Calculated properties

PBE+SOC gives hexagonal ordered Hf₀.₅Zr₀.₅ (space group P-6m2) a mean density of states in a window of roughly ±0.2 eV centred on EF of 0.917 states/eV per atom and an avg. Fermi velocity vF of 3.035 10⁵ m/s.

DFT-PBEsol gives tetragonal Y₂PCl₃ (space group P4/mmm) (+0.75% biaxial strain in the (100) plane) a total energy per atom referenced to zero strain of 1.367 meV/atom and an average in-plane stress (σxx + σyy)/2 (tensile > 0) of 1.210 GPa.

LAK predicts that trigonal LiW₃S₆ (space group P-3m1) has a mean density of states in a window of roughly ±0.2 eV centred on EF of 0.453 states/eV per atom.

HSE06+D3(BJ) gives a nanosheet of GaTe (gallium(II) telluride) an ionisation energy of 5.7 eV.